orthorhombic Bi₄O₄TeSe (Cmmm) by MACE-MPA-0 (machine-learned potential) -> B0 86 GPa
rhombohedral BiI₃, freestanding sheet, number of layers: 1 by HSE06 hybrid DFT -> conduction band minimum below the vacuum level 3.8 eV
BP, (110) film, about 11 Å thick by vdW-DF-C09 -> theoretical energy gap 0.3 eV
orthorhombic WTiO₅ (Pmn2₁) by DFT (PBE) -> hole effective mass (harmonic mean over directions) 2.364 m_0
orthorhombic FeOCl (Pmmn), freestanding sheet, number of layers: 1 by r2SCAN meta-GGA (remark: not the ground state) -> maximum site-projected spin moment 3.816 μB
Ni2SbTe2 (P63/mmc), sheet, 1 layer by r2SCAN+rVV10 -> work function φ 4.9 eV
In4GaTe5 (R-3m) by r2SCAN meta-GGA -> D(E) averaged from about 0.4 eV below to about 0.4 eV above EF 0.430 states/eV per atom
rhombohedral Al₂O₃(112̄0) (R3̄), 9.7-Å-thick slab by DFT-LDA -> ionization energy 7.7 eV
Hf2N2ClBr (R3m) by HSE03 -> theoretical energy gap 2.8 eV
orthorhombic ordered W₀.₆Mo₀.₄(010) (Fmmm), 6.7-Å-thick slab by PET-OMAD-S (machine-learned potential) -> surface formation energy 3.3 J m⁻²
rhombohedral ordered ZnSe₀.₂Te₀.₈(112̄0) (R3m), 8.5-Å-thick slab by r2SCAN+D3(BJ) -> theoretical smallest direct gap 2.235 eV
monoclinic GaCuSSe(010) (Cc), 11.5-Å-thick slab by HSE06 hybrid DFT -> theoretical energy gap 2.3 eV [experimental value: bulk GaCuSSe (I-42d): optical gap = 1.92 eV (temperature not clearly stated, probably 77 K, absorption)]
orthorhombic PdHfSi (Pnma) by DFT (PBEsol) (remark: doubtful: it includes the strain energy of another functional's geometry) -> formation enthalpy -1.0 eV/atom
orthorhombic CuSrO₂(001), 5.9-Å-thick slab by DFT (PBEsol) -> mean nearest-neighbor separation 2.022 Å, slab thickness d between the centres of the outermost atoms 3.925 Å, minimum interatomic distance 1.840 Å
trigonal GeSi₄C (P3m1) by PET-OMAD-S (machine-learned potential) (remark: without LO-TO splitting) -> top zone-centre optical mode 644 cm-1
trigonal GaIn₃TeSe₃ (P3m1), neutral interstitial Se (Seᵢ), 32-atom cell, chemical potentials of the pure elements by PBEsol+D3(BJ) (remark: doubtful: it includes the strain energy of another functional's geometry) -> defect formation enthalpy ΔHf 1.2 eV